DFT results

- Ba2 Ge1 N4 Si1 (space group I-4, no. 82): DFT-PBEsol E_onset (α = 10 μm⁻¹) 3.162 eV, reflectance at 589 nm 21.62 %, real refractive index (589 nm) 2.738, optical constant k at λ = 589 nm 0.000, real refractive index (193 nm) 2.359, optical constant k at λ = 193 nm 1.636
- Ge1 O14 Sc4 Si3 (space group R-3m, no. 166): DFT-r2SCAN E_onset (α = 10 μm⁻¹) 5.190 eV, reflectance at 589 nm 12.20 %, real refractive index (589 nm) 2.074, optical constant k at λ = 589 nm 0.000, real refractive index (193 nm) 2.387, optical constant k at λ = 193 nm 0.974
- ZrTi3O8 (space group Pm): TASK E_onset (α = 10 μm⁻¹) 3.912 eV, reflectance at 589 nm 15.59 %, real refractive index (589 nm) 2.305, optical constant k at λ = 589 nm 0.000, real refractive index (193 nm) 2.063, optical constant k at λ = 193 nm 0.877
- Hg2 S2 Se1 Sn4 Te3 (space group Pm, no. 6): DFT-HSE06 E_onset (α = 10 μm⁻¹) 1.515 eV, reflectance at 589 nm 47.55 %, real refractive index (589 nm) 4.297, optical constant k at λ = 589 nm 2.171, real refractive index (193 nm) 1.406, optical constant k at λ = 193 nm 1.809
- Sb4SiS8 (space group F-43m): TPSSh E_onset (α = 10 μm⁻¹) 2.432 eV, reflectance at 589 nm 32.83 %, real refractive index (589 nm) 3.683, optical constant k at λ = 589 nm 0.043, real refractive index (193 nm) 1.623, optical constant k at λ = 193 nm 2.022
- H2 Ni1 O5 Se1 (space group C2/c, no. 15), neutral V_O center (next to 2 H), 36-atom simulation cell: DFT-PBEsol E_onset (α = 10 μm⁻¹) 3.017 eV, reflectance at 589 nm 13.91 %, real refractive index (589 nm) 2.146, optical constant k at λ = 589 nm 0.270, real refractive index (193 nm) 1.790, optical constant k at λ = 193 nm 0.697
- Ag2 Hg1 Se2 Si1 Te2 (space group Aem2, no. 39): DFT-HSE06 E_onset (α = 10 μm⁻¹) 2.175 eV, reflectance at 589 nm 31.22 %, real refractive index (589 nm) 3.488, optical constant k at λ = 589 nm 0.380, real refractive index (193 nm) 1.978, optical constant k at λ = 193 nm 1.901
- Mg4 S1 Se2 Sn1 Te2 (space group Pm, no. 6): DFT-HSE06 E_onset (α = 10 μm⁻¹) 2.398 eV, reflectance at 589 nm 31.92 %, real refractive index (589 nm) 3.595, optical constant k at λ = 589 nm 0.077, real refractive index (193 nm) 2.019, optical constant k at λ = 193 nm 2.202
- As1 Au4 K2 P1 Se8 (space group P222, no. 16): DFT-PBEsol E_onset (α = 10 μm⁻¹) 1.665 eV, reflectance at 589 nm 32.34 %, real refractive index (589 nm) 3.414, optical constant k at λ = 589 nm 0.836, real refractive index (193 nm) 1.856, optical constant k at λ = 193 nm 1.677
- Al2 Ba1 O4 (space group P2_1/m, no. 11): mBJ E_onset (α = 10 μm⁻¹) 6.684 eV, reflectance at 589 nm 7.520 %, real refractive index (589 nm) 1.756, optical constant k at λ = 589 nm 0.000, real refractive index (193 nm) 2.085, optical constant k at λ = 193 nm 0.086 [lab value: Al2 Ba1 O4 (P63): refractive index = 1.683 (at 589 nm)]
- Hg1 S1 (space group Pmn2_1, no. 31): DFT-PBEsol E_onset (α = 10 μm⁻¹) 1.707 eV, reflectance at 589 nm 37.99 %, real refractive index (589 nm) 3.808, real refractive index (193 nm) 1.628, optical constant k at λ = 193 nm 1.714 [lab value: Hg1 S1 (vermilion, P3121): refractive index = 2.9 (pigment, visible light)]
- Cs1 K1 Li2 Se4 Ti1 (space group P2, no. 3): r2SCANh E_onset (α = 10 μm⁻¹) 3.460 eV, reflectance at 589 nm 14.07 %, real refractive index (589 nm) 2.200, optical constant k at λ = 589 nm 0.000, real refractive index (193 nm) 1.845, optical constant k at λ = 193 nm 1.176
- SrMgCuF8 (space group Cm): DFT-r2SCAN E_onset (α = 10 μm⁻¹) 0.887 eV, reflectance at 589 nm 15.94 %, real refractive index (589 nm) 1.902, optical constant k at λ = 589 nm 0.793, real refractive index (193 nm) 1.201, optical constant k at λ = 193 nm 0.012
- Al6 As1 P5 (space group R3, no. 146): TASK E_onset (α = 10 μm⁻¹) 4.461 eV, reflectance at 589 nm 20.78 %, real refractive index (589 nm) 2.675, optical constant k at λ = 589 nm 0.000, optical constant k at λ = 193 nm 3.076
- In1 Li1 Mg2 Se4 (space group Ama2, no. 40): DFT-HSE06 E_onset (α = 10 μm⁻¹) 3.542 eV, reflectance at 589 nm 16.16 %, real refractive index (589 nm) 2.344, optical constant k at λ = 589 nm 0.001, real refractive index (193 nm) 2.661, optical constant k at λ = 193 nm 1.490
- Ge4 S1 Se1 Te2 (space group Cm, no. 8): evGW@r2SCAN (remark: doubtful) E_onset (α = 10 μm⁻¹) 0.764 eV, reflectance at 589 nm 69.70 %, real refractive index (589 nm) 3.920, optical constant k at λ = 589 nm 5.249, real refractive index (193 nm) 1.155, optical constant k at λ = 193 nm 2.256
- Al2 As1 In4 P2 Sb3 (space group Pm, no. 6): DFT-PBEsol E_onset (α = 10 μm⁻¹) 1.652 eV, reflectance at 589 nm 41.12 %, real refractive index (589 nm) 4.205, optical constant k at λ = 589 nm 1.215, real refractive index (193 nm) 0.860, optical constant k at λ = 193 nm 2.263
- Ag2 Be1 Se4 Si1 (space group I-4, no. 82): DFT-HSE06 E_onset (α = 10 μm⁻¹) 3.497 eV, reflectance at 589 nm 20.16 %, real refractive index (589 nm) 2.630, optical constant k at λ = 589 nm 0.000, real refractive index (193 nm) 2.355, optical constant k at λ = 193 nm 1.711
- Al1 N1: SG4 E_onset (α = 10 μm⁻¹) 5.414 eV, reflectance at 589 nm 14.59 %, real refractive index (589 nm) 2.236, optical constant k at λ = 589 nm 0.000, real refractive index (193 nm) 3.200, optical constant k at λ = 193 nm 1.062 [lab value: refractive index = 2.2]
- Ga2 S1 Se1 Te1 (space group Cc, no. 9): WC E_onset (α = 10 μm⁻¹) 2.350 eV, reflectance at 589 nm 30.82 %, real refractive index (589 nm) 3.476, optical constant k at λ = 589 nm 0.256, real refractive index (193 nm) 1.792, optical constant k at λ = 193 nm 2.026
- Cd1 Hg3 O4 (space group Pm, no. 6): rev-vdW-DF2 E_onset (α = 10 μm⁻¹) 2.067 eV, reflectance at 589 nm 25.00 %, real refractive index (589 nm) 2.906, optical constant k at λ = 589 nm 0.491, real refractive index (193 nm) 1.980, optical constant k at λ = 193 nm 1.323
- Cd8S6TeSe (space group Pm): PBE0 E_onset (α = 10 μm⁻¹) 3.604 eV, reflectance at 589 nm 17.48 %, real refractive index (589 nm) 2.435, optical constant k at λ = 589 nm 0.062, real refractive index (193 nm) 2.708, optical constant k at λ = 193 nm 1.182
- Cd1 Li4 N2 (space group C2/m, no. 12): DFT-r2SCAN E_onset (α = 10 μm⁻¹) 2.247 eV, reflectance at 589 nm 28.46 %, real refractive index (589 nm) 3.268, optical constant k at λ = 589 nm 0.239, real refractive index (193 nm) 1.401, optical constant k at λ = 193 nm 1.114
- Ag1 La1 O8 S2 (space group P-3m1, no. 164): DFT-PBEsol E_onset (α = 10 μm⁻¹) 5.287 eV, reflectance at 589 nm 8.558 %, real refractive index (589 nm) 1.827, optical constant k at λ = 589 nm 0.000, real refractive index (193 nm) 2.284, optical constant k at λ = 193 nm 0.407